DFT results

At the MACE-MPA-0+D3(BJ) (machine-learned potential) level, orthorhombic Mg2CdS2Se [Cmc21, orthorhombic] (remark: without LO-TO splitting) shows a top zone-centre optical mode of 337 cm^-1.

At the PBEsol+D3(BJ) level, orthorhombic Au2CuAgIn4Te8 [Amm2, orthorhombic] (remark: doubtful: it includes the strain energy of another functional's geometry) shows a heat of formation of -0.08 eV/atom.